Calculated properties

- 2H-WSe2 (space group P63/mmc), Bi on W's site: r²SCAN+rVV10 dNN(Bi–Se) at q = -2 2.74 Å, Δr(Bi) from the lattice site, q = -2 0.16 Å